r²SCAN+rVV10 gives MnNi2SnN (P4/mmm) (remark: doubtful: the cell and its end members may not have kept one structure) an energy of mixing ΔE$_{mix}$ (reference states: Mn$_3$SnN and Ni$_3$SnN, both in space group Pm-3m) of -63.21 meV atom⁻¹.
WC gives Mn5NiSn2N2 (I4/mmm) (remark: doubtful: it includes the strain energy of another functional's geometry) an energy of mixing ΔE$_{mix}$ (reference states: Mn$_3$SnN and Ni$_3$SnN, both in space group Pm-3m) of -40.33 meV atom⁻¹.